Calculated properties

At the r2SCAN+rVV10 with HSE06 band edges level, a vacancy on the magnesium sublattice in cubic MgCd3Te4 (space group #215) (remark: further charges may be stable) shows a full width at half maximum of the emission band at 300 K for electron capture at charge -1 of 0.34 eV.

At the r2SCAN+rVV10 level, electron self-trapping in tetragonal CdZnTe2 (space group #122) (remark: no self-trapped carrier was found) shows a self-trapping energy E_ST of 0.00 eV.

According to r²SCAN, tetragonal AgGaS2 (101) (terminated by S over Ga, from the bulk band edges) has an E_vac − E_CBM of 4.57 eV.

According to r2SCAN+rVV10, monoclinic NbCl4 (001) (space group #12) (terminated by 2 Cl over Cl) has a calculated surface bandgap E_g of 1.23 eV.

According to r2SCAN with HSE06 band edges, Be on Al's site in 4H-AlN (space group P63mc) (site 2b at 1/3 2/3 0.25) (remark: further charges may be stable) has a full width at half maximum of the emission band at 300 K for electron capture at charge 0 of 0.70 eV.

At the r²SCAN level, monoclinic Zr(C2O4)(OH)2 (110) (space group #15) (terminated by O over CH) shows a work function Φ of 2.78 eV.

According to r²SCAN, orthorhombic La2Au5Al8Si2 (010) (space group #65) (terminated by La over Si) has a work function Φ of 2.12 eV.

At the DD-RSH-CAM level, a selenium-on-aluminum antisite in tetragonal Al2GeSe (space group #122) shows a (1+/0) donor level above the valence band of 0.36 eV, a (1+/0) donor level below the conduction band of 1.53 eV, a (0/1-) acceptor level above the valence band of 0.86 eV and a (0/1-) acceptor level below the conduction band of 1.03 eV.